crystal & system & theory & remark & result \\
\hline
a regular Si-O bond near the interface of amorphous SiO2 on amorphous InGaZnO4 & 0.1 Å into the amorphous InGaZnO4 from interface 2, total charge 0, reaction: Si-O + H2O → Si-OH + H-O & HISS & one path at one site in one model; the products have a lower arrangement; not checked against measurements & activation energy for the reverse reaction, E$_{a}$,r 1.19 eV; ΔE$_{rxn}$ 0.42 eV \\
bare monoclinic HfO2(-111) & etch step Cl2(g) → Cl (on 1 Hf and 1 O) + Cl (on 1 Hf) (Cl2 breaking its Cl-Cl bond), 1.31 nm² cell & HSE06-D3(BJ)//r2SCAN+rVV10 & not checked against measurements; a higher saddle may lie on the way; the saddle covers only a later part of the step; the saddle covers only part of the step & backward reaction barrier 0.46 eV \\
SiO$_{2}$ on pseudomorphic Si$_{0.5}$Ge$_{0.5}$(001) with the in-plane lattice constant of Si & Si dangling bond (backed by two Si and one Ge, a model of the Pb1 centre) near the interface, 1.0 Å into the Si0.5Ge0.5 from interface 1, total charge +1, reaction: Si-H + H on an anion → bare Si + H2 & HSE06 & one path at one site in one model; the products have a lower arrangement; this method missed its lab check & activation energy for the reverse reaction, E$_{a}$,r 0.21 eV \\
otherwise clean Si(001)-2×1, with its top layer of Ge & reaction SiH2Cl* → SiHCl* + H* (decomposition of an adsorbed fragment; the group's H moves to a surface Ge atom that is three or more bonds from its site, and its Si atom bonds to a surface Ge atom that is three or more bonds from its site) at the two atoms of one dimer (Ge-SiH2Cl and Ge-Cl), 2.36 nm² cell & RPBE//r2SCAN+rVV10 & r2SCAN+rVV10 missed its lab check on barriers; a lower path may exist; a state with two lone dangling bonds may have a lower, spin-polarized form; other bonds change too & backward reaction barrier 0.81 eV \\